First-principles data

With r2SCAN+rVV10, we obtain for Cs2TlP7 (111) [Cm, No. 8] (remark: perhaps lowered by a distortion) an E_surf of 0.32 J/m^2. Calculations on SrPbDyTaO6 [P21/c, No. 14] with r²SCAN yield a shear modulus of 64 GPa and a modulus of elasticity in tension of 163 GPa. Calculations on the (132) surface of MgBe2O3 [Imm2] with r²SCAN yield an E_surf of 1.35 J/m^2. Calculations on Pd2PtAl6 [P4/mmm, No. 123] with r²SCAN yield a total magnetic moment per atom of 0.00 μB/atom. With Boltzmann equation in r2SCAN+rVV10, we obtain for CuBe3AlTe5 [P1, No. 1] (temperature: 300) an average κ_lat (r2SCAN+vdW, 300 K) of 17.8 W/m-K, a lattice contribution to the thermal conductivity along the least conducting axis at room temperature, calculated by solving the BTE with the r²SCAN functional of 17.36 W/m-K, a ratio of κL in the most conductive direction to that in the least conductive at room temperature (Boltzmann transport, r²SCAN) of 1.06, a mean relative spectral width of the phonon modes at room temperature from Boltzmann transport theory at the r²SCAN level of 1.26 % and a r2SCAN BTE coherent share of κ_lat at room temperature of 0.36 %. Calculations on Li2IrSi3 [P63/mmc, No. 194] with r2SCAN+rVV10 yield an enthalpy of formation of -0.50 eV/atom. With HSE06+D3, we obtain for YIrSe2S [Pnma, No. 62] a calculated direct gap Eg^dir of 1.77 eV and a ρ_calc of 8.26 g/cm³. With r²SCAN, we obtain for ThFe4Sb12 [Im-3] a V/N of 22.2 Å^3/atom. With r²SCAN, we obtain for BaTiTa3Nb4O14 [Pmc21] a maximum on-site magnetic moment of 0.27 μB, a saturation magnetization of 0.00 T and an energy of the lowest non-ferromagnetic order relative to the ferromagnetic state of -8 meV per magnetic atom. Calculations on LaTiAsO6 [P6322, No. 182] with r2SCAN+U yield an enthalpy of formation of -2.83 eV/atom. Calculations on LiF [P63/mmc] with r²SCAN yield a total (electronic + ionic) dielectric constant of 6.0. As measured, LiF (cubic, Fm-3m) has a static permittivity of 9. Calculations on KSrIrWO6 [F-43m, No. 216] with r2SCAN+U yield a shear modulus of 94 GPa and a modulus of elasticity in tension of 243 GPa. Calculations on K2AgAu2 [Immm, No. 71] with r2SCAN+rVV10, for the best-conducting or the mean polarisation yield an energy of the lowest-lying plasmon mode for the most conducting or the mean polarization of 6.58 eV. Calculations on ScNbN2 [P63/mmc, No. 194] with r²SCAN yield an enthalpy of formation of -1.87 eV/atom. Calculations on ordered WTe0.5Se1.5 [P3m1, No. 156] with r2SCAN+rVV10 yield a compression modulus of 50 GPa. With r²SCAN, we obtain for ZrBeSi [Pnma, No. 62] a V/N of 14.3 Å^3/atom. Calculations on cubic BAs [F-43m, No. 216] (wavelength: 266, thickness: 1000, diameter: 30, bias: 2, gap: HSE06, bands: semilocal) with a photodiode's simulation (drift-diffusion, with HSE06's gap and AMSET on r2SCAN's bands) yield a photodiode cut-off frequency of 43.47 GHz, a photodiode quantum efficiency (QE) at 266 nm of 100 %, an efficiency-bandwidth product of 43.47 GHz and a J_sat of 5200.9 A/cm². Calculations on Tl6TeO12 (0001) [R-3, No. 148] with r²SCAN yield an E_surf of 0.57 J/m^2. Calculations on wurtzite ZnO [P63mc] with r²SCAN yield a ρ_calc of 5.72 g/cm³, a decomposition energy (negative if stable) of -971 meV per atom and an energy of cohesion of 3.79 eV/atom. Experimentally, ZnO (P63mc) has a density of 5.6 g/cm³ (zincite) and a cohesive energy of 174 kcal/mol (four-coordinate structure). With r²SCAN, we obtain for SrHg3Ti4O12 [P63/mcm, No. 193] an enthalpy of formation of -2.40 eV/atom. With r2SCAN+rVV10, we obtain for the (11-26) surface of Ag2Te3 [R-3m] an E_surf of 0.48 J/m^2. With PBEsol, we obtain for Cs3Ag2 [C2/m, No. 12] a compression modulus of 6 GPa. Calculations on LaSiAsPH [Pca21, No. 29] with r²SCAN yield a compression modulus of 66 GPa. With r²SCAN, we obtain for Na4NbO4 [I4/mmm, No. 139] an enthalpy of formation of -1.95 eV/atom.